At the r²SCAN level, the (100) facet of orthorhombic Ge1 Si5 (space group Imm2, No. 44) (3.9 Å film, hydrogen-capped) shows an ionization energy of 5.22 eV. At the r²SCAN level, N substituting for O (NO) (site 3 of 3) in orthorhombic Hf1 O8 Sn3 (space group C222, No. 21) (12.5% N) shows a theoretical widest gap near the Fermi level of 1.885 eV and a theoretical gap between filled and empty levels of 1.885 eV. According to PET-OMat-S (machine-learned potential), monoclinic Ag6 Nb1 O8 V1 (space group C2, No. 5) has a shear modulus (Hill average) of 11.92 GPa, a Young's modulus (Hill average) of 33.18 GPa, a highest zone-centre vibration of the computed cell of 757.5 cm⁻¹, an energy of mixing from Ag3VO4 and Ag3NbO4 in the C2/c structure of 0.165 meV/atom, a Poisson's ratio (Hill average) of 0.392 and a longitudinal speed of sound in a polycrystal of 3.339 km/s. According to PET-OMAD-S (machine-learned potential), the (110) facet of NaCl-type caesium iodide (5.4 Å film) has a surface energy of 0.12 J/m². At the PBE+D3(BJ) level, monoclinic ordered FeS0.5Te0.5 (space group P21/m, No. 11) (remark: doubtful) shows a theoretical band gap of 0.00 eV. According to PBEsol, the (11-20) facet of rhombohedral silver bismuth sulphide (AgBiS2) (space group R-3m, No. 166) (4.0 Å film) has a mean distance to the nearest neighbour of 2.412 Å, a distance between the film's outermost nuclei of 2.046 Å and a shortest distance between two atoms of 2.373 Å. At the r²SCAN level, the (010) facet of orthorhombic Cd2 Se1 Te2 Zn1 (space group Imm2, No. 44) (10.9 Å film) shows an electron affinity of 3.95 eV. At the LDA level, monoclinic Ca1 O6 Sr1 W1 Zn1 (space group Pc, No. 7) shows a theoretical band gap of 2.98 eV. At the PBEsol level, C substituting for N (CN) (site 7 of 8) in monoclinic ordered Ge0.5Si2.5N4 (space group Pm, No. 6) (1 in 16) shows a theoretical widest gap near the Fermi level of 2.918 eV and a theoretical gap between filled and empty levels of 0.489 eV. At the LDA (VWN) level, FePdSi4 (space group R-3m) shows a density of states within about 0.4 eV of the Fermi level of 0.370 states/eV per atom. According to PBEsol, L10 NiPt (space group P4/mmm, No. 123) (remark: doubtful: the cell and its end members may not have kept one structure) has an energy of mixing from Pt and Ni in the Fm-3m structure of -83.22 meV/atom. According to MACE-MPA-0 (machine-learned potential), ZrSi3O8 (space group P2/m) has a formation energy of -2.83 eV per atom. At the PBE level, the (100) facet of tetragonal Ge2 Hf3 (space group P4/mbm, No. 127) (3.5 Å film) shows a density of states within about 0.2 eV of the Fermi level of 1.293 states/eV per atom. According to PBE, Cu8SbAs3 (space group Amm2) has a lattice constant a of 3.865 Å, a lattice constant b of 7.759 Å and a lattice constant c of 12.03 Å. According to r2SCAN+D3(BJ), a freestanding sheet of orthorhombic Mg1 O6 Sn5 (space group Pmm2, No. 25) (2 layers) (remark: doubtful) has an electron affinity of 3.64 eV. According to vdW-DF-cx, a neutral missing Ge atom (VGe) (site 1 of 4) in monoclinic C1 Ge4 Si4 Sn1 (space group Cm, No. 8) (30-atom cell) has a density of states within about 0.4 eV of the Fermi level of 0.121 states/eV per atom. According to PBEsol, the (111) facet of cubic strontium difluoride (6.6 Å film) has an electron affinity of 1.30 eV. At the PBEsol level, the (110) facet of cubic Al1 Mg1 Sc2 (space group Fm-3m, No. 225) (9.7 Å film) shows a surface energy of 1.39 J/m². Experimentally, MgF2 (P42/mnm) has a band gap of 12.2 eV. According to PBE, rutile magnesium difluoride (space group P42/mnm, No. 136) has a theoretical smallest direct gap of 6.851 eV. According to PBE+D3, the (11-20) facet of trigonal magnesium germanium nitride (MgGeN2) (space group P3m1, No. 156) (6.5 Å film) (remark: doubtful: it includes the strain energy of another functional's geometry) has a surface energy of 1.41 J/m². According to HSE06@PBE, the (100) surface of GaAlN2 (space group Pmn21) (4.7 Å film) has an ionization energy of 6.34 eV. At the PBE+D3(BJ) level, a freestanding sheet of monoclinic ordered Sn0.5Ge0.5Se2 (space group C2/m, No. 12) (2 layers) shows a mean distance to the nearest neighbour of 2.618 Å, a height between the outermost atoms of 9.300 Å and a mean spacing of the layers of 5.973 Å. According to LDA, rhombohedral As4 Bi1 Ga4 In4 Sb3 (space group R3m, No. 160) has a volume of 28.1 Å³ per atom. At the r²SCAN level, Mo substituting for W (MoW) (next to 1 Ge and 9 Si) in orthorhombic Ge1 Si5 W3 (space group Fmm2, No. 42) (1 in 9) shows a substitution energy of -0.51 eV. At the HSE06@PBE level, Ag3InS2 (space group Ibam) shows a theoretical band gap of 0.82 eV. At the LDA level, a neutral Nb-on-Hf antisite in HfNbN2 (space group Pmma) (32-atom cell) shows a density of states within about 0.4 eV of the Fermi level of 0.382 states/eV per atom. At the PBE level, the (10-10) facet of wurtzite cadmium monosulfide (10.9 Å film) shows a surface energy of 0.32 J/m². At the PBEsol level, Pt3PdGe2Si2 (space group Pm) shows a formation energy of -0.61 eV per atom. In the lab, Ge (Fd-3m) shows a surface energy of 1.06 J/m² ({111} implied). At the revPBE level, the (0001) facet of hexagonal germanium (Ge) (space group P63/mmc, No. 194) (5.0 Å film) (remark: doubtful: it includes the strain energy of another functional's geometry) shows a surface energy of 0.10 J/m². At the PBEsol level, the (11-20) surface of Na3N (space group P6/mmm) (6.6 Å film) (remark: doubtful) shows a work function of 2.90 eV. In the lab, the (110) surface of AlSb (F-43m) shows an ionisation energy of 5.22 eV (single crystal, (110) face, 2e+17 carriers per cm³, 300 K, p-type, photoemission threshold). According to r²SCAN, the (110) facet of zinc-blende aluminium antimonide (19.8 Å film) has an ionization energy of 5.06 eV. According to PET-OMAD-S (machine-learned potential), the (11-20) facet of hexagonal molybdenum monophosphide (MoP) (space group P-6m2, No. 187) (8.0 Å film) has a surface energy of 2.56 J/m².